Calculated properties

Calculations on a single adsorbed titanium atom on (111)-oriented gold strained 1.5% in biaxial tension with r2SCAN+rVV10 yield an adatom–surface-atom exchange energy of -1.300 eV.
With r2SCAN+rVV10, we obtain for a single Na adatom on Cu(110) an adatom–surface-atom exchange energy of 0.704 eV.
Calculations on a single Os adatom on Rh(110) with DFT-PBEsol (remark: functionals disagree on its spin) yield an adatom–surface-atom exchange energy of -0.803 eV.
With DFT-PBEsol, we obtain for a single adsorbed ruthenium atom on (111)-oriented platinum strained 3% in biaxial tension an adatom–surface-atom exchange energy of -0.427 eV.
With r2SCAN+rVV10, we obtain for a single Co adatom on Mo(110) with Zn in a quarter of its top layer (remark: the added element's arrangement is assumed) an adatom–surface-atom exchange energy of -0.660 eV.
Calculations on a single Ru adatom on Ta(110) with Mn in a quarter of its top layer with DFT-PBEsol (remark: the clean slab's structure differs between functionals; the added element's arrangement is assumed) yield an adatom–surface-atom exchange energy of -0.079 eV.